Within r2SCAN-D4 on a saddle from the learned potential OrbMol-v2, the bimolecular oxidative-addition reaction between Pt(CH3)2(CO)2(g) and N2H4(g) producing Pt(CH3)2(NH2)2(CO)2(g) (remark: not checked against measurements; DFT didn't confirm this saddle) is found to have a singlet TS electronic energy with respect to the isolated reactants of 294.5 kJ/mol.